First-principles data

[r²SCAN+rVV10] SiF4 adsorbed on GaN(0001), with NH2 on three in four of the top Ga atoms and NH3 on the rest, coverage 0.95 per nm², intact (remark: the slab has an unscreened polarization field): deformation energy of the surface = 0.02 eV, deformation energy of the adsorbate = 0.02 eV, interaction energy of the deformed adsorbate and surface = -0.39 eV, nonlocal dispersion term of the adsorption energy = -0.18 eV, zero-point energy change on adsorption = 0.01 eV, highest harmonic wavenumber of the adsorbate = 1018 cm-1
[r²SCAN+rVV10] OH adsorbed on Si(111), with one F on each top Si atom, coverage 0.87 per nm², intact (remark: an idealized termination; a bond of the surface opens): deformation energy of the surface = 2.05 eV, deformation energy of the adsorbate = 0.01 eV, interaction energy of the deformed adsorbate and surface = -4.64 eV, nonlocal dispersion term of the adsorption energy = -0.11 eV, zero-point energy change on adsorption = 0.13 eV, highest harmonic wavenumber of the adsorbate = 3771 cm-1
[r²SCAN+rVV10] MoCl₅ on the 2×1 Ge(100) surface, each dimer half OH- and half H-terminated, with the OH ends all on one side of the row, coverage 0.78 per nm², intact (remark: a bond of the surface opens): deformation energy of the surface = 2.66 eV, deformation energy of the adsorbate = 1.60 eV, interaction energy of the deformed adsorbate and surface = -6.23 eV, nonlocal dispersion term of the adsorption energy = -0.52 eV, zero-point energy change on adsorption = 0.02 eV, highest harmonic wavenumber of the adsorbate = 426 cm-1
[r²SCAN+rVV10] SiH₃(NiPr₂) on wurtzite ZnO(0001) hydroxylated with 5.6 bridging OH per square nanometre, coverage 0.92 per nm², intact (remark: the slab has an unscreened polarization field; at best metastable, as a reacted form is lower in r2SCAN+rVV10; a bond of the surface opens): deformation energy of the surface = 1.74 eV, deformation energy of the adsorbate = 2.92 eV, interaction energy of the deformed adsorbate and surface = -6.14 eV, nonlocal dispersion term of the adsorption energy = -0.46 eV